Relaxed structures from a DFT study of the aqueous cleavage of the Ge-Si bond of GeH(SiH3)(OH)-SiH3 (a cluster model of SiGe) by water (helped by NH3); 3 further explicit waters

They can include metastable forms and fragments. Learned potentials proposed many of the starting structures.

The reactants' complex (1 Ge, 19 H, 1 N, 5 O and 2 Si atoms, singlet), relaxed in B3LYP-D4 in a continuum of water:
28
pbc="F F F"
O 0.329 0.5 0.718
Ge -0.766 1.484 -0.39
Si 0.659 2.444 -2.065
Si -2.389 -0.086 -1.186
O -0.938 -1.031 2.546
N 2.174 2.043 1.927
O 0.051 -3.396 -1.11
O -1.463 -3.463 1.256
O 1.77 -1.324 -0.657
H 1.793 2.939 2.241
H -1.412 2.573 0.498
H -0.142 3.224 -3.043
H 1.372 1.353 -2.779
H 1.661 3.339 -1.431
H -1.731 -1.115 -2.028
H -3.393 0.64 -2.006
H -3.073 -0.746 -0.046
H -1.764 -0.572 2.757
H -0.482 -0.442 1.888
H 2.582 1.593 2.75
H 1.021 1.09 1.183
H 2.949 2.26 1.295
H 0.675 -2.634 -0.993
H -0.546 -3.116 -1.821
H -1.287 -2.602 1.698
H -0.937 -3.433 0.426
H 1.251 -0.642 -0.154
H 2.038 -0.878 -1.475

The products' complex (1 Ge, 19 H, 1 N, 5 O and 2 Si atoms, singlet), relaxed in B3LYP-D4 in a continuum of water:
28
pbc="F F F"
O -1.309 -1.295 -1.343
Ge 0.436 -0.953 -0.937
Si 0.986 -2.579 0.737
Si 3.401 0.782 1.343
O 0.499 0.742 -0.308
N -0.822 0.832 2.043
O -2.907 -1.285 0.898
O -2.135 0.549 -3.211
O -0.634 2.494 -2.016
H -1.65 -0.672 -2.034
H 1.241 -0.896 -2.246
H 0.355 -2.183 2.019
H 2.458 -2.656 0.9
H 0.462 -3.898 0.304
H 2.988 2.188 1.127
H 2.388 0.074 2.16
H 4.697 0.766 2.071
H 0.036 0.819 0.596
H 3.574 0.092 0.043
H -1.609 0.19 1.902
H -0.286 0.487 2.842
H -1.211 1.738 2.313
H -2.383 -1.269 0.059
H -3.771 -0.921 0.657
H -3.07 0.788 -3.125
H -1.634 1.32 -2.838
H -0.168 1.892 -1.374
H 0.067 2.854 -2.581

An intermediate (1 Ge, 19 H, 1 N, 5 O and 2 Si atoms, singlet), relaxed in B3LYP-D4 in a continuum of water:
28
pbc="F F F"
O -0.677 0.941 -1.383
Ge -0.197 0.689 0.791
Si -1.407 2.722 1.112
Si 2.08 0.791 0.072
O 0.121 0.174 2.679
N 0.009 -1.432 -2.333
O 1.426 -2.115 2.353
O -3.273 0.718 -1.842
O 0.949 -3.053 -0.178
H -0.278 1.717 -1.802
H -1 -0.605 0.581
H -1.335 3.212 2.516
H -0.858 3.782 0.225
H -2.842 2.531 0.765
H 2.307 2.049 -0.69
H 2.409 -0.346 -0.828
H 3.038 0.767 1.212
H 0.653 0.835 3.147
H 0.762 -1.382 -3.026
H -0.253 -0.431 -1.999
H 0.329 -2.011 -1.525
H -0.804 -1.879 -2.768
H 0.968 -1.24 2.539
H 2.37 -1.94 2.479
H -2.292 0.84 -1.658
H -3.717 1.196 -1.127
H 0.405 -3.842 -0.04
H 1.106 -2.689 0.731

An intermediate (1 Ge, 19 H, 1 N, 5 O and 2 Si atoms, singlet), relaxed in B3LYP-D4 in a continuum of water:
28
pbc="F F F"
O -1.489 -0.143 0.189
Ge -0.737 -0.885 1.671
Si -0.621 0.706 3.456
Si -0.783 3.13 0.17
O 1.395 -3.14 -0.677
N 1.685 0.661 -0.696
O -1.652 -1.24 -2.265
O 0.999 -1.25 1.259
O 1.005 -1.269 -2.673
H -1.229 0.825 0.096
H -1.488 -2.215 1.832
H -1.929 1.39 3.591
H -0.298 -0.008 4.718
H 0.447 1.688 3.151
H -1.584 3.601 1.377
H -1.408 4.055 -0.867
H 0.475 3.95 0.439
H 0.698 -3.807 -0.759
H 1.284 -2.555 -1.466
H 1.526 0.094 -1.555
H 0.921 1.362 -0.587
H 2.593 1.134 -0.734
H 1.627 0.013 0.123
H -2.183 -0.63 -2.798
H 1.091 -2.006 0.624
H -1.627 -0.838 -1.356
H 0.011 -1.24 -2.665
H 1.27 -1.383 -3.597
